When a surface O atom (bonded to 2 Ga, and to In of the adsorbate; 0.4 Å below the adsorbate-free surface's top heavy atom) beside intact adsorbed InEt3 on bare amorphous InGaZnO4 (coverage 0.86 per nm²) is calculated with HSE06 ΔSCF on r2SCAN+rVV10 geometries (remark: its lab check passed, but had no case like this; one small patch, and a learned potential made the glass; at best metastable, as a reacted form is lower), the O 1s BE (vs. E_vac of the adsorbate-free surface, one-point calibration to experiment) is 536.46 eV and the O 1s core-level shift with respect to the substrate line is 0.41 eV. We ran HSE06 on r2SCAN geometries on an O atom (bonded to 1 Ga and 2 Zn at 1.84 to 1.97 Å) in amorphous In-Ga-Zn oxide (In:Ga:Zn = 1:2:1) (defect-free, quenched sample 2) (remark: such values missed their lab check; a learned potential made the glass) and found that its nuclear quadrupole coupling constant C_Q of ¹⁷O is 5.28 MHz. We ran r2SCAN+rVV10 on the antipolar Pbca phase of ZrO2 with Sc substituted on 6.25% of the cation sites and 1.56% of the O sites vacant for charge compensation (clamped to the polar phase's (001) plane at -3% biaxial strain, in its own lowest orientation, one quasi-random Zr30Sc2O63 cell) and found that its average effective coordination number of Sc is 6.3, its average bond length of Sc is 2.136 Å, its average effective coordination number of Zr is 6.7, its average bond length of Zr is 2.138 Å, its average effective coordination number of O is 3.4 and its average bond length of O is 2.136 Å. When the gas-phase dissociation CoCp(C2H4)2 → CoCp(C2H4) + C2H4 is calculated with ωB97M-V//ωB97X-D3(BJ) (remark: not checked against measurements; the double hybrid and the other functionals disagree), the dissociation energy at 0 K is 0.41 eV. We ran ωB97M-V/SMD//B3LYP-D4 with 12 explicit outer waters on aqueous [RuF3(H2O)3]⁺ (octahedral, triplet) and found that its combined IAO charge of all outer-sphere H2O molecules is 0.62 e. When a free-standing (011) slab of polar orthorhombic (Pca21) HfO2 with 8 cation layers (polar axis c, with 1 H2O taken up on each face per 37 Å² cell) is calculated with PBEsol on r2SCAN+rVV10 geometries (remark: not checked against measurements; includes the effect of the field from its faces' net charge), the surface excess energy per unit area relative to the parent crystal and gaseous H2O at 0 K, averaged over both sides is 0.943 J m⁻² and the excess energy over the bulk monoclinic (P21/c) polymorph and free H2O molecules at 0 K is 333.2 meV per cation. When the gas-phase ZrCl4 + Al(C2H5)3 ligand-exchange product complex before dissociation into Zr(C2H5)Cl3 and Al(C2H5)2Cl (singlet) is calculated with ωB97X-D3(BJ), the S − ΣS(free reactants) at 298 K, 1 bar is -161.2 J/(mol K), the Cl–Al distance for the extra bond between the two reactants is 2.30 Å, the Cl-Al Mayer bond order (extra bond between the reactants) is 0.59 and the Σq_Hirshfeld (atoms of reactant 1) is 0.01 e. When the recoil ejection of Cl from the surface of α-cristobalite SiO2(101) surface with 4.9 Cl atoms per nm² (kick along the outward normal to the Cl atom, which has 1 Cl-Si bond to the surface and is outermost, 1.63 nm² cell at 0 K) is calculated with r²SCAN (remark: not checked against measurements), the rigid dissociation energy for loss of neutral Cl (no atoms relaxed) is 5.02 eV. We ran optB88-vdW//rev-vdW-DF2 on C2H4 adsorbed on Si-terminated ZrSi2(021) (axes c < a < b) (remark: the same calculation in rev-vdW-DF2 missed its lab check) and found that its adsorption energy, with more negative values meaning stronger binding is -1.18 eV and its E_f (vs. CH4(g), H2(g)) is 1.14 eV. We ran harmonic transition-state theory on rev-vdW-DF2 on the reaction OC(O)C(O)O* → 2 CO2* on Cu(111) (remark: this method missed its lab check on barriers) and found that its log10 kf(200 °C) in s⁻¹ is 6.9, its log10 kf(300 °C) in s⁻¹ is 8.3, its log10 kf(400 °C) in s⁻¹ is 9.2 and its lg(k_rev/s⁻¹) at 300 °C, site-normalised, unit coverages is -3.9. We ran PBE0-D3(BJ)//ωB97X-D3(BJ) on the gas-phase dissociative ionization e⁻ + YCl3(OMe2) → YCl3 + Me2O⁺ + 2 e⁻ (remark: not checked against measurements) and found that its thermochemical threshold Eth(0 K) is 10.96 eV. We ran r2SCAN-D4/SMD//B3LYP-D4 on Si–Si scission of Si(SiH3)F2-SiH3 (a cluster representing silicon) by HF in combination with HCl in aqueous medium (3 further explicit waters, etchant at 1 mol/L, its parts already together, an alternative to the lowest path found, direct path with no adduct) (remark: this method missed its lab check) and found that its ΔG‡ at 25 °C (maximum rise in G from the reactants or any prior minimum) is 105.6 kJ mol⁻¹.